First-principles data

Crystal & Symmetry & Theory & Remark & Result \\
\hline
SrTiTeO$_{6}$ & P312 & r²SCAN & signs depend on the cell's orientation & piezoelectric constant d14 1.3 pC/N; piezoelectric constant d22 0.2 pC/N \\
langasite-type Ba$_{3}$Zn$_{3}$(TeO$_{6}$)(PO$_{4}$)$_{2}$ & - & r²SCAN & signs depend on the cell's orientation & piezoelectric constant d11 -7.4 pC/N; piezoelectric constant d14 0.9 pC/N \\
Cu$_{2}$MnGeS$_{4}$ & I$\bar{4}$2m & r²SCAN and HSE06 & signs depend on the cell's orientation & piezoelectric constant d14 -3.0 pC/N; piezoelectric constant d36 -3.3 pC/N \\
LaMgFeSnO$_{6}$ & Pc & r²SCAN+U and HSE06 & signs depend on the cell's orientation & piezoelectric constant d31 0.3 pC/N; piezoelectric constant d32 0.7 pC/N; piezoelectric constant d33 -2.5 pC/N; piezoelectric constant d35 -3.7 pC/N \\
calcium monophosphide & P$\bar{6}$m2 & r²SCAN & signs depend on the cell's orientation & piezoelectric constant d22 -4.1 pC/N \\
Gd$_{4}$Al$_{4}$O$_{11}$ & Pm & r²SCAN and PBEsol & signs depend on the cell's orientation & piezoelectric constant d31 -0.6 pC/N; piezoelectric constant d32 0.2 pC/N; piezoelectric constant d33 0.2 pC/N; piezoelectric constant d35 -0.5 pC/N \\
tricalcium disilicate & Ima2 & r²SCAN & signs depend on the cell's orientation & piezoelectric constant d15 -7.7 pC/N; piezoelectric constant d24 -0.6 pC/N; piezoelectric constant d31 -2.0 pC/N; piezoelectric constant d32 1.0 pC/N; piezoelectric constant d33 0.5 pC/N \\
AgCuAl$_{2}$Te$_{4}$ & I$\bar{4}$ & r²SCAN+rVV10 and r²SCAN & signs depend on the cell's orientation & piezoelectric constant d14 -1.5 pC/N; piezoelectric constant d15 0.4 pC/N; piezoelectric constant d31 0.2 pC/N; piezoelectric constant d36 0.5 pC/N \\
ZnSn$_{2}$Se$_{4}$ & C2 & r²SCAN+rVV10 and r²SCAN & signs depend on the cell's orientation & piezoelectric constant d14 -13.7 pC/N; piezoelectric constant d16 -8.1 pC/N; piezoelectric constant d21 10.4 pC/N; piezoelectric constant d22 -25.4 pC/N; piezoelectric constant d23 6.0 pC/N; piezoelectric constant d25 -12.1 pC/N \\
ordered MgSnAs$_{1.5}$P$_{0.5}$ & C2 & r²SCAN+rVV10 and r²SCAN & signs depend on the cell's orientation & piezoelectric constant d14 -1.3 pC/N; piezoelectric constant d16 2.5 pC/N; piezoelectric constant d21 0.9 pC/N; piezoelectric constant d22 0.5 pC/N; piezoelectric constant d23 -1.7 pC/N; piezoelectric constant d25 -1.0 pC/N \\
ordered Cd$_{0.5}$Zn$_{0.5}$SiAs$_{2}$ & I$\bar{4}$ & r²SCAN & signs depend on the cell's orientation & piezoelectric constant d14 0.5 pC/N; piezoelectric constant d15 0.1 pC/N; piezoelectric constant d31 0.0 pC/N; piezoelectric constant d36 -2.9 pC/N \\
CrAsS & P213 & r²SCAN and HSE06 & signs depend on the cell's orientation & piezoelectric constant d14 -2.1 pC/N \\